Computed values

Within GGA-PBEsol, Ag<sub>2</sub>TiSe<sub>3</sub> (silver titanium selenide) [Imm2] (at the lattice parameters of Ag<sub>2</sub>SnSe<sub>3</sub>) is found to have a lowest q = 0 optical phonon frequency ν<sub>opt</sub> (minus sign if imaginary) of 40.38 cm-1.

CdZn<sub>3</sub>S<sub>4</sub> (cadmium zinc sulfide) [Amm2] ((001) plane strained biaxially by +0.8%) was studied in GGA-PBEsol, where its lowest q = 0 optical phonon frequency ν<sub>opt</sub> (minus sign if imaginary) equals 51.06 cm-1, its average high-frequency dielectric constant equals 6.205 and its directionally averaged long-wavelength refractive index equals 2.491.

Within PET-OMat-S (machine-learned potential), intermetallic SrBa<sub>2</sub>Zn<sub>2</sub>Ga<sub>2</sub> [R-3m] is found to have a lowest q = 0 optical phonon frequency ν<sub>opt</sub> (minus sign if imaginary) of 29.97 cm-1.

Within BEEF-vdW, Ca<sub>2</sub>STe<sub>2</sub>Zn [Immm] is found to have a lowest q = 0 optical phonon frequency ν<sub>opt</sub> (minus sign if imaginary) of -116.5 cm-1.

Within PET-OMat-S (machine-learned potential), Hg<sub>2</sub>SSe<sub>2</sub>Zn [Cmc2<sub>1</sub>] is found to have a lowest q = 0 optical phonon frequency ν<sub>opt</sub> (minus sign if imaginary) of 23.71 cm-1, a directionally averaged lattice thermal conductivity κ<sub>L</sub> at 300 K of 0.732 W/mK and a κ<sub>l</sub>,avg (300 K, no isotope scattering) of 0.734 W/mK.

Within PET-OMAD-S (machine-learned potential), AlAsIn<sub>4</sub>P<sub>4</sub> [I-4m2] (P = 1 GPa) is found to have a lowest q = 0 optical phonon frequency ν<sub>opt</sub> (minus sign if imaginary) of 46.01 cm-1.

Within GGA-PBEsol, GaAl<sub>3</sub>N<sub>4</sub> (gallium aluminum nitride) [P-43m] (P = 20 GPa) is found to have a lowest q = 0 optical phonon frequency ν<sub>opt</sub> (minus sign if imaginary) of 242.2 cm-1, a directionally averaged lattice thermal conductivity κ<sub>L</sub> at 300 K of 165.3 W/mK and a κ<sub>l</sub>,avg (300 K, no isotope scattering) of 178.2 W/mK.

V3Cr [Fm-3m] was studied in DFT-LDA, where its lowest q = 0 optical phonon frequency ν<sub>opt</sub> (minus sign if imaginary) equals 253.2 cm-1.

Zn<sub>3</sub>Sn<sub>2</sub>Te<sub>5</sub> (zinc tin telluride) [C2/m] was studied in r2SCAN meta-GGA, where its lowest q = 0 optical phonon frequency ν<sub>opt</sub> (minus sign if imaginary) equals -70.80 cm-1.

Within HISS, cubic perovskite strontium ferrate(IV) (ε_[001] = +1.5%, uniaxial) is found to have a lowest q = 0 optical phonon frequency ν<sub>opt</sub> (minus sign if imaginary) of 166.1 cm-1.

Within rev-vdW-DF2, NbWHfC<sub>3</sub> (niobium tungsten hafnium carbide) [P3m1] is found to have a lowest q = 0 optical phonon frequency ν<sub>opt</sub> (minus sign if imaginary) of 82.01 cm-1.

Within r2SCAN meta-GGA, Sn<sub>2</sub>Si<sub>3</sub> (tin silicide) [Cm] is found to have a lowest q = 0 optical phonon frequency ν<sub>opt</sub> (minus sign if imaginary) of 40.52 cm-1.

Within r2SCAN meta-GGA, TaZrLa₂Ge₂ [Immm] is found to have a lowest q = 0 optical phonon frequency ν<sub>opt</sub> (minus sign if imaginary) of 74.76 cm-1.

Mo<sub>2</sub>CoB<sub>2</sub> (molybdenum cobalt boride) [Immm] ((001) plane strained biaxially by +0.5%) was studied in r2SCAN meta-GGA, where its lowest q = 0 optical phonon frequency ν<sub>opt</sub> (minus sign if imaginary) equals 217.2 cm-1.

Within r2SCAN meta-GGA, Fr<sub>2</sub>RbH<sub>3</sub> (francium rubidium hydride) [I4/mmm] ((100) plane strained biaxially by -2%) is found to have a lowest q = 0 optical phonon frequency ν<sub>opt</sub> (minus sign if imaginary) of 21.66 cm-1, an average high-frequency dielectric constant of 3.078 and a directionally averaged long-wavelength refractive index of 1.754.

MgCd<sub>2</sub>Zn<sub>2</sub>Se<sub>5</sub> (magnesium cadmium zinc selenide) [I-4m2] was studied in GGA-PBEsol, where its lowest q = 0 optical phonon frequency ν<sub>opt</sub> (minus sign if imaginary) equals 35.12 cm-1.